Computed values

## α-AgVO3, element: O
r²SCAN results
mean O 1s core-level shift due to screening: 0.93 eV